Computed values

We ran HSE06 on BaBi₂Sr₂ (#164) (remark: doubtful: it includes the strain energy of another functional's geometry) and found that its excess enthalpy over a mechanical mixture of P3̄m1 Sr₃Bi₂ and P3̄m1 Ba₃Bi₂ is -14.51 meV atom⁻¹.